When GeBi3SbTe7 [P3m1] (+2.4% uniaxial strain along [11-20]) is calculated with rev-vdW-DF2 (remark: doubtful: the gap is so narrow that the bands may be inverted), the mean electron effective mass is 0.10 m_e.

When HfZr3Nb2N6 [#156] (ε_biax = +0.5% in the (0001) plane) is calculated with DFT (PBEsol), the strain normal to the (0001) plane is -0.457 %.

We ran vdW-DF on Li2H2PCl [#6] (remark: doubtful: it includes the strain energy of another functional's geometry) and found that its formation energy is -0.7 eV/atom.

When ordered Hf0.75Ti0.25W2 [#160] (-0.8% [0001] uniaxial strain) is calculated with DFT (PBE), the density of states within about 0.4 eV of the Fermi level is 0.474 states/eV per atom, the energy relative to the unstrained cell is 1.071 meV/atom and the uniaxial stress, positive in tension is -2.191 GPa.

We ran DFT (r2SCAN) on hcp Mg [P63/mmc] and found that its density is 1.798 g/cm³, its mean distance to the nearest neighbour is 3.157 Å, its lattice constant a is 3.175 Å, its lattice constant c is 5.140 Å and its mean distance from the Mg site to its 12 nearest neighbours is 3.166 Å. When it is measured, the density is 1.74 g/cm³ (cast) and a = 3.21, c = 5.21 Å (hcp, 298 K).

When W3CP2 [#155] (fixed Ta3CP2 cell) is calculated with PET-OMat-S (machine-learned potential), the elastic constant C44 is 120.6 GPa.

When InGa2P3 [#186] is calculated with DFT (PBE), the volume is 23 Å³/atom.

When ordered WS0.25Se1.75 [#6] is calculated with PBE+D3(BJ), the volume is 20 Å³/atom.

We ran LDA (VWN) on YbAu2In [Fm-3m] (+0.75% biaxial strain in the (111) plane) and found that its theoretical band gap is 0.0 eV.

We ran DFT (r2SCAN) on SnSiS [#129] and found that its bulk modulus is 42 GPa.

When PbZrO2Se [#99] (ε_biax = +2% in the (100) plane) is calculated with GLLB-SC, the hole mass (harmonic mean over directions) is 0.755 m_e.

We ran LDA (VWN) on AsF5 [#87] (ε_biax = +1% in the (001) plane) (remark: doubtful: it includes the strain energy of another functional's geometry) and found that its energy relative to the unstrained cell is 1.659 meV/atom.

When a two-dimensional crystal of LaYGeI2 (biaxial in-plane strain ε = -1.5%) is calculated with HSE06@PBE, the theoretical smallest direct gap is 0.871 eV.

When Co2Pt2SnSb [#160] is calculated with SCAN, the net magnetic moment is 0.7 μB/atom.

We ran MACE-MPA-0 (machine-learned potential) on GaAl2As3 [#63] (under 6 GPa pressure) and found that its volume is 21 Å³/atom.

When TiSi2 [Fm-3m] is calculated with DFT (PBEsol), the net magnetic moment is 0.1 μB/atom.